Task: estimate the r²SCAN result for a (0001)-oriented Ge3 O1 Si1 surface [P3] (remark: may be polar).
Answer: specific surface energy 1.29 J m-2

Q: What does r2SCAN+rVV10 give for the (001) surface of RbKPbSnBr2Cl4 [P21/m]?
A: The specific surface energy is 0.13 J m-2.

Q: What does GGA-PBEsol give for a (001)-oriented Li2 N7 Zr5 surface [I4/mmm]?
A: The specific surface energy is 1.00 J m-2.

Q: What does r²SCAN give for a (010)-oriented Li1 Mo16 O56 Ru1 Zn6 surface [P1] (remark: may be polar)?
A: The specific surface energy is 0.19 J m-2.